Calculated properties

compound  space group  case  theory  remark  result  measured
GeS  P3m1  +2% biaxial strain in the (0001) plane, other dimensions held  r²SCAN+rVV10  -  calculated E_g 0.79 eV  unstrained GeS (Pnma): band gap = 1.6 eV
Ag4I3Cl  Pm-3m  -  r²SCAN  doubtful: the cell and its end members may not have kept one structure  alloy formation enthalpy from the Fm-3m parent compounds AgCl and AgI 18.92 meV/atom  -
HfSc2N3  P-3m1  -  PET-OMat-S (machine-learned potential)  -  B_0 215 GPa  -
LiInO2  R-3m  -  LAK  -  formation energy -2.03 eV/atom  -